First-principles data

At the PBEsol level, Cu2GeTe3 (#44) (+1% equibiaxial strain in (010)) shows a density of states N(E) averaged over approximately EF ± 0.2 eV of 0.193 states/eV per atom, a strain energy per atom of 1.774 meV/atom and a mean biaxial stress (tension positive) of 1.032 GPa.

At the r2SCAN level, Sr2MnO3 (#71) shows a density of states N(E) averaged over approximately EF ± 0.2 eV of 0.105 states/eV per atom, a spin polarization near the Fermi level of 5.21 % and a largest local magnetic moment (spin contribution) of 3.218 μ_B.

According to HSE06, SrIrPdGa2 (#119) has a density of states N(E) averaged over approximately EF ± 0.2 eV of 0.379 states/eV per atom.

At the HSE06 level, LaZnSi (#194) shows a density of states N(E) averaged over approximately EF ± 0.2 eV of 0.552 states/eV per atom, a G_Hill of 63.13 GPa, a polycrystalline Young's modulus (Hill) of 149.8 GPa, an elastic stiffness coefficient c11 of 180.4 GPa, an elastic stiffness coefficient c12 of 39.37 GPa and an elastic stiffness coefficient c13 of 41.00 GPa.

According to HSE06, Mo2IrRh (I4/mmm) has a density of states N(E) averaged over approximately EF ± 0.2 eV of 0.371 states/eV per atom and an average electron speed at the Fermi level of 9.132 10⁵ m/s.

At the vdW-DF-cx level, TaPtGe (#11) shows a density of states N(E) averaged over approximately EF ± 0.2 eV of 0.397 states/eV per atom.

At the OFR2 level, NiAl (P3m1) shows a density of states N(E) averaged over approximately EF ± 0.2 eV of 0.587 states/eV per atom.

According to LDA, LaRh2AsP (#107) has a density of states N(E) averaged over approximately EF ± 0.2 eV of 0.710 states/eV per atom.

According to LAK, BaCaZn2Pb2 (#164) has a density of states N(E) averaged over approximately EF ± 0.2 eV of 0.145 states/eV per atom.

At the r2SCAN+SOC level, VNi (P21/m) shows a density of states N(E) averaged over approximately EF ± 0.2 eV of 1.178 states/eV per atom.

According to rSCAN, Rh2Ge (P-62m) has a density of states N(E) averaged over approximately EF ± 0.2 eV of 0.817 states/eV per atom.

At the HSE06 level, Au2Te2Se (#12) shows a density of states N(E) averaged over approximately EF ± 0.2 eV of 0.408 states/eV per atom, a G_Hill of 25.20 GPa, a polycrystalline Young's modulus (Hill) of 68.87 GPa, a Poisson's ratio from the Hill-averaged bulk and shear moduli of 0.367, a longitudinal sound speed in the polycrystalline material of 3.409 km/s and a transverse sound velocity vt of the polycrystalline aggregate of 1.564 km/s.

According to HSE06, C54 TiGe2 (#70) (-0.5% equibiaxial strain in (001)) has a density of states N(E) averaged over approximately EF ± 0.2 eV of 0.275 states/eV per atom, a strain energy per atom of 0.493 meV/atom and a mean biaxial stress (tension positive) of -1.045 GPa.

At the PBEsol level, Sr2NbO4 (#139) (+2% uniaxial strain parallel to [110]) shows a density of states N(E) averaged over approximately EF ± 0.2 eV of 0.403 states/eV per atom, a strain energy per atom of 2.317 meV/atom and a longitudinal stress in uniaxial tension (+) or compression (−) of 2.560 GPa.

According to BEEF-vdW, RuPtAgAl3 (#38) (constrained to the RuPtCuAl3 lattice) has a density of states N(E) averaged over approximately EF ± 0.2 eV of 0.469 states/eV per atom.

According to MS1, ScZrAl4 (#216) has a density of states N(E) averaged over approximately EF ± 0.2 eV of 0.378 states/eV per atom.

At the PBEsol level, ZrRu2Sn (Fm-3m) (+1% biaxial strain in the (001) plane) shows a density of states N(E) averaged over approximately EF ± 0.2 eV of 0.106 states/eV per atom, a strain energy per atom of 3.923 meV/atom and a mean biaxial stress (tension positive) of 3.806 GPa.

At the PBEsol level, CaAlLaAg (#99) (remark: doubtful) shows a density of states N(E) averaged over approximately EF ± 0.2 eV of 0.645 states/eV per atom and an average electron speed at the Fermi level of 2.656 10⁵ m/s.

At the PBEsol level, ZnZrTa (#67) (constrained to the MgZrTa lattice) shows a density of states N(E) averaged over approximately EF ± 0.2 eV of 1.091 states/eV per atom, a Drude plasma energy ħω_p averaged over directions of 4.554 eV and a direction-averaged ρλ of 10.51 10⁻¹⁶ Ω m².

According to r2SCAN, TaAs (Immm) (on the lattice of TaSi) has a density of states N(E) averaged over approximately EF ± 0.2 eV of 0.558 states/eV per atom, an average electron speed at the Fermi level of 5.434 10⁵ m/s, a Drude plasma energy ħω_p averaged over directions of 5.460 eV and a direction-averaged ρλ of 9.878 10⁻¹⁶ Ω m².

According to r2SCAN, PdAuO2 (#166) (constrained to the PdGaO2 lattice) has a density of states N(E) averaged over approximately EF ± 0.2 eV of 0.760 states/eV per atom, an average electron speed at the Fermi level of 3.559 10⁵ m/s, a Drude plasma energy ħω_p averaged over directions of 5.728 eV, an intraband plasma energy for polarisation parallel to the basal plane of 5.202 eV, a bare c-axis plasma frequency ωp,c of 6.657 eV and a direction-averaged ρλ of 7.499 10⁻¹⁶ Ω m².

According to r2SCAN+SOC, TaMo5 (Cmmm) (+2% biaxial strain in the (001) plane, other dimensions held) has a density of states N(E) averaged over approximately EF ± 0.2 eV of 0.488 states/eV per atom, a strain energy per atom of 22.68 meV/atom and a mean biaxial stress (tension positive) of 10.76 GPa.

At the r2SCAN+SOC level, Zr4Ge2CN (#164) (constrained to the Zr4Sn2CN lattice) shows a density of states N(E) averaged over approximately EF ± 0.2 eV of 0.381 states/eV per atom.

According to HSEsol, WMoPtNi (Pmmm) has a density of states N(E) averaged over approximately EF ± 0.2 eV of 0.567 states/eV per atom and an average electron speed at the Fermi level of 4.197 10⁵ m/s.

At the r2SCAN level, Ti3VC2N2 (#65) shows a density of states N(E) averaged over approximately EF ± 0.2 eV of 0.442 states/eV per atom.

According to vdW-DF, HfAg2In (#10) has a density of states N(E) averaged over approximately EF ± 0.2 eV of 0.492 states/eV per atom and an average electron speed at the Fermi level of 5.233 10⁵ m/s.

According to PBEsol, SnSi4C2Ge3 (#44) has a density of states N(E) averaged over approximately EF ± 0.2 eV of 0.150 states/eV per atom.

According to HSE12, RhNiCu2 (#225) (constrained to the RhNiZn2 lattice) has a density of states N(E) averaged over approximately EF ± 0.2 eV of 0.346 states/eV per atom, a spin polarization near the Fermi level of -43.66 % and a largest local magnetic moment (spin contribution) of 1.577 μ_B.

According to PBEsol, InMnP (#129) has a density of states N(E) averaged over approximately EF ± 0.2 eV of 0.875 states/eV per atom.

At the HSE06 level, Sn4BN3 (#221) shows a density of states N(E) averaged over approximately EF ± 0.2 eV of 0.172 states/eV per atom, a G_Hill of 96.15 GPa, a polycrystalline Young's modulus (Hill) of 240.3 GPa, an elastic stiffness coefficient c11 of 266.0 GPa, an elastic stiffness coefficient c12 of 107.0 GPa and an elastic stiffness coefficient c44 of 109.2 GPa.

According to PBEsol, 1T-PdSe2 has a density of states N(E) averaged over approximately EF ± 0.2 eV of 0.406 states/eV per atom and an average electron speed at the Fermi level of 5.716 10⁵ m/s.

At the WC level, BaAgIn2 (#160) shows a density of states N(E) averaged over approximately EF ± 0.2 eV of 0.503 states/eV per atom and an average electron speed at the Fermi level of 5.667 10⁵ m/s.